Calculated properties

- AlSb [F-43m], +1.6% uniaxial strain along [110]: GGA-PBE frequency of the lowest Γ-point optical mode (negative values denote imaginary frequencies) 300.1 cm-1
- orthorhombic Co3PtSi8 [Cmmm, orthorhombic]: GFN1-xTB (tight binding) frequency of the lowest Γ-point optical mode (negative values denote imaginary frequencies) -35.55 cm-1